hybrid DFT (HSE06) predicts that Mg3GaAlN4 (space group Cc) has a lattice parameter a of 10.02 angstrom, a lattice parameter b of 7.197 angstrom and a c lattice constant of 5.505 angstrom.